Calculated properties

1. 4H-SiC in P63mc, Ge on Si's site next to S on C's site, on the hexagonal site of C and the hexagonal site of Si, net spin 0 μB at charge +2 and 1 μB at charge +1: DD-r2SCAN + one-dimensional multiphonon theory with HSE06 coupling (remark: the pair isn't bound at some charges; from an extrapolated curve; near or past the s-wave limit, so it only shows fast capture; such values missed their lab check badly, and real capture can be far faster) electron capture cross-section σ_n at 300 K via direct multiphonon emission, defect charge q = +2 before capture 1.1e-13 cm²
2. α-Al2O3 in R-3c, rhombohedral, Si_Al defect, spin-polarized, total moment 1 μB at charge state 0 and 0 μB at charge state -1, not the lowest-energy structure but a metastable one at charge state -1: r2SCAN + one-dimensional multiphonon theory with HSE06 coupling (remark: one charge is never the lowest (negative U); such values missed their lab check badly, and real capture can be far faster) electron capture cross-section σ_n at 300 K via direct multiphonon emission, defect charge q = 0 before capture 1.9e-14 cm²
3. monoclinic HfO2, nearest-neighbor N_O–Ta_Hf pair, 3-coordinate O site, mean O–Hf bond length 2.08 Å, spin-only moments 1 μB (charge +3) and 0 μB (charge +2), charge +2 in a higher-lying local minimum: r2SCAN + one-dimensional multiphonon theory with HSE06 coupling (remark: one charge is never the lowest (negative U); the pair isn't bound at some charges; the host also self-traps holes; the repulsion is overstated; such values missed their lab check badly, and real capture can be far faster) σ_p (direct multiphonon, 300 K, q = +2) 6.9e-20 cm²
4. antiferrodistortive SrTiO3, Cr_Ti defect, N↑ − N↓ equivalent to 1 μB at q = +1 and 2 μB at q = 0: HISS + one-dimensional multiphonon theory with HSE06 coupling (remark: the carrier changes its orbital on the way; depends on the cell's size; may include a distortion of the host itself; other routes probably dominate; such values missed their lab check badly, and real capture can be far faster) electron capture cross-section σ_n at 300 K via direct multiphonon emission, defect charge q = +1 before capture 3e-22 cm²
5. monoclinic ZrO2 in P21/c, monoclinic, C_i defect, spin-polarized, total moment 1 μB at charge state -3 and 0 μB at charge state -4, not the lowest-energy structure but a metastable one at charge state -4: r2SCAN + one-dimensional multiphonon theory with HSE06 coupling (remark: one charge is never the lowest (negative U); the same atoms are lower as another defect; the repulsion is overstated; such values missed their lab check badly, and real capture can be far faster) electron capture cross-section σ_n at 300 K via direct multiphonon emission, defect charge q = -3 before capture 1.3e-20 cm²